- NiSrLi2H8 in No. 164: DFT-r2SCAN distance to the next valence band 2.07 eV
- AcSm2Rb3Te6 in No. 12: r2SCAN+rVV10 distance to the next valence band 0.00 eV